First-principles data

Formula	Symmetry	Functional	Atomic volume [Å^3/atom]
Ta<sub>2</sub>Si (ditantalum silicide)	I4/mcm, tetragonal	DFT (PBEsol)	15.8